Computed values

Calculations on the (110) surface of LuFeNO (space group P4/mmm) (9.2 Å film) with r2SCAN meta-GGA yield a vacuum work function of 2.68 eV.
With HSE06 hybrid DFT, we obtain for the (110) surface of Fe3Co2Pd (space group P4/mmm, #123) (slab thickness = 7.7 Å) a vacuum work function of 4.73 eV.
With vdW-DF3-opt1, we obtain for the (10-10) surface of HfIrIn (space group P-62m, #189) (slab thickness = 8.8 Å) a vacuum work function of 4.44 eV.
Calculations on a (001) film of ScPdIn2 (about 11 Å thick (on the ordered crystal's own axes), with Al for the outermost In) with DFT (PBEsol) yield a vacuum work function of 4.14 eV.
With DFT (PBEsol), we obtain for the (0001) surface of Sr3MnN3 (space group P63/m, #176) (slab thickness = 7.8 Å) a vacuum work function of 2.73 eV.
With WC, we obtain for the (10-10) surface of TiNb2Zn6 (space group P6/mmm, #191) (slab thickness = 6.3 Å) a vacuum work function of 4.46 eV.
Calculations on the (11-20) surface of La3Bi2S (space group P-3m1, #164) (slab thickness = 6.7 Å) with r2SCAN meta-GGA yield a vacuum work function of 3.25 eV.
With r2SCAN meta-GGA, we obtain for the (010) surface of ScNbP (space group Pnma) (5.3 Å film) a vacuum work function of 3.54 eV.
Calculations on the (010) surface of Hf6In5Sb (space group Cmmm, #65) (slab thickness = 6.6 Å) with DFT (PBEsol) yield a vacuum work function of 4.05 eV.
Calculations on the (110) surface of HfTiCu (space group I4mm, #107) (slab thickness = 4.3 Å) with r2SCAN meta-GGA yield a vacuum work function of 4.03 eV.
With HISS, we obtain for the (001) surface of CaPtGe (space group P21/c, #14) (slab thickness = 7.0 Å) a vacuum work function of 3.82 eV.
Calculations on the (11-20) surface of Mg4IrPtSi2 (space group P-6m2, #187) (slab thickness = 6.3 Å) with rMS-RPBEl yield a vacuum work function of 3.99 eV.